Computed values

HSE06 run on a Zn vacancy with added H near the interface of amorphous Al2O3 on ZnO(11-20), 2.3 Å into the ZnO from interface 1 (remark: one site in one model) finished: net spin magnetic moment in charge state +2 = 1 μ_B, shortest bond distance from the H atom, to a neighbouring O, charge state +2 = 0.963 Å, IAO partial charge on H (charge state +2) = 0.39 e, largest Hirshfeld-projected spin on any one atom, an O atom, charge state +2 = 0.47 μ_B
HSE06 run on bixbyite In2O3 [Ia-3], Cr on In's site, charge +2, spin 1/2, on the In site with 6 O at a mean 2.19 Å, about C2 symmetry, nucleus: In with 6 O at 2.12 to 2.32 Å, 3.35 Å from the atom with the most spin, mean of 2 alike (remark: the isotropic part lacks core polarization) finished: smallest-magnitude principal value of the ¹¹⁵In hyperfine tensor = 54.0 MHz, A(¹¹⁵In) principal value (second largest in magnitude) = 54.1 MHz, principal ¹¹⁵In hyperfine coupling constant of largest magnitude = 62.9 MHz